First-principles data

crystal  method  remark  work of separation W_sep [J/m²]
antiperovskite Ti3InN(111)/trigonal SrGeTeO6(0001)  r²SCAN+rVV10  this method failed a lab check: work of separation  0.41